Calculated properties

compound; space group; case; functional; remark; result
ordered Ga0.5Al0.5N; R-3m; external pressure of 3 GPa; PET-OMAD-S (machine-learned potential); -; "lowest optical-branch frequency at the BZ center (negative for an imaginary mode) 140.6 cm^-1; lattice thermal conductivity at 300 K, averaged over x, y and z 13.75 W/(m·K); κph(300 K) perpendicular to the c axis 15.60 W/(m·K); lattice thermal conductivity in the c direction at 300 K 10.04 W/(m·K); Tr(κL)/3 at 300 K with zero isotopic mass variance 13.82 W/(m·K)"
Cd5ZnS5Te; Cm; -; r2SCAN; doubtful: the gap is so narrow that the bands may be crossed or inverted; calculated energy gap 0.06 eV